First-principles data

crystal  space group  case  method  remark  result
MgCd4O5  No. 12  gold incorporated on the cadmium sublattice (AuCd) (site 2 of 2), 1-in-12 replacement  DFT (PBEsol)  -  substitution energy 3.17 eV
BSb  F-43m  -  DFT (PBEsol)  -  longitudinal sound speed in the polycrystalline material 5.994 km s⁻¹; transverse sound velocity vt of the polycrystalline aggregate 3.753 km s⁻¹; Debye characteristic temperature from elastic data 471.1 K
NaSr3IrO6  R-3c  -  DFT-LDA  -  D(E) averaged from about 0.4 eV below to about 0.4 eV above EF 0.508 states/eV per atom; spin polarisation near the Fermi level -23.67 %; largest atomic spin magnetic moment 0.675 μ_B
Li2NbAsO6  R3  Hf substituting for Nb, 1 in 4  DFT (PBE)  doubtful  total spin magnetic moment of the cell 1 μ_B
Hf4S3Se5  No. 8  2D form, thickness 1 layer  PBE+D3(BJ)  -  average nearest-neighbor distance ⟨dNN⟩ 2.588 angstrom; geometric thickness (center to center of the outermost atoms) 3.318 angstrom; a-axis length 3.695 angstrom; unit cell dimension b 12.73 angstrom
L12 MnPt3(111) surface  -  film thickness 11.2 Å  revPBE  doubtful  D(E) averaged from about 0.2 eV below to about 0.2 eV above EF 0.883 states/eV per atom
GeSi9  No. 82  antimony incorporated on the silicon sublattice (SbSi) (site 1 of 3), 1-in-27 replacement  WC  doubtful: it includes the strain energy of another functional's geometry  substitution energy 0.91 eV
fluorite-type cobalt disilicide(110) surface  No. 225  film thickness 5.7 Å  DFT (PBEsol)  -  calculated band gap 0.00 eV
CrGe2Se2S  Immm  -  SCAN  doubtful: it includes the strain energy of another functional's geometry  ΔHf -0.34 eV atom⁻¹
SnGe2Si3N8  Pm  neutral Si vacancy (site 3 of 3), 28-atom cell, from the pure elements  DFT (PBEsol)  doubtful  formation enthalpy 11.70 eV
TaNbN2(11-20) surface  No. 187  film thickness 8.9 Å  DFT (PBEsol)  -  average nearest-neighbor distance ⟨dNN⟩ 2.102 angstrom; distance between the top and bottom atomic planes of the slab 7.341 angstrom; shortest interatomic distance d_min 2.003 angstrom
CrCl3  C2/m  sheet, 2 layers  SCAN  -  electron affinity χ 4.60 eV
LiAsSe2  C2/m  (110) surface, 10.8 Å film  DFT (PBE)  -  electron affinity χ 4.53 eV
NbN (niobium mononitride)  -  (10-10)-cut slab, ~10 Å thick, outermost Nb replaced by Ta  r2SCAN meta-GGA  -  WF 4.18 eV
HfSi  C2/c  -  PW91  -  D(E) averaged from about 0.4 eV below to about 0.4 eV above EF 0.312 states/eV per atom
AlGaCO  No. 6  -  PBE+D3(BJ)  -  ΔHf -0.81 eV atom⁻¹